Calculated properties

When KPN₂ [I-42d] is calculated with AFQMC on the volume (against r2SCAN), the volume correction ΔV/V from AFQMC is -0.7 %.
When ordered Ga₀.₅Al₁.₅O₃ [R3] is calculated with AFQMC on the volume (against r2SCAN), the volume correction ΔV/V from AFQMC is 0.8 %.
We ran AFQMC on the volume (against r2SCAN+rVV10) on Rb3OBr [Pm-3m] and found that its volume correction ΔV/V from AFQMC is 1.6 %.